Q: What does transition-state theory on PBEsol give for an adsorbed Sb monomer at a type-B step (triangular microfacet) on Rh(111) (remark: the same calculation in r2SCAN+rVV10 missed its lab check on barriers)?
A: The terrace hopping rate per path at 25 °C is 2.2e+08 s⁻¹, the terrace hopping rate per path at 100 °C is 1.4e+09 s⁻¹, the terrace hopping rate per path at 250 °C is 1.1e+10 s⁻¹ and the terrace hopping rate per path at 400 °C is 3.5e+10 s⁻¹.

Task: estimate the transition-state theory on RPBE with r²SCAN+rVV10's prefactor result for a single In adatom at a close-packed step of Au(100) (remark: the same calculation in r2SCAN+rVV10 missed its lab check on barriers).
Answer: terrace hopping rate per path at 25 °C 2.9e+07 s⁻¹, terrace hopping rate per path at 100 °C 2.9e+08 s⁻¹, terrace hopping rate per path at 250 °C 4.1e+09 s⁻¹ and terrace hopping rate per path at 400 °C 1.8e+10 s⁻¹

Q: What does transition-state theory on r²SCAN+rVV10 give for a single Rh adatom at an A step (with a square microfacet) of Ag(111) (remark: this method missed its lab check on barriers; the adatom is metastable, as it's lower once it enters or rearranges the surface)?
A: The terrace hopping rate per path at 25 °C is 5.1e+10 s⁻¹.

Q: What does transition-state theory on PBEsol with r²SCAN+rVV10's prefactor give for a single Zn adatom at a B step (with a triangular microfacet) of Ir(111) (remark: the same calculation in r2SCAN+rVV10 missed its lab check on barriers)?
A: The terrace hopping rate per path at 25 °C is 6e+09 s⁻¹, the terrace hopping rate per path at 100 °C is 2e+10 s⁻¹ and the terrace hopping rate per path at 250 °C is 7.6e+10 s⁻¹.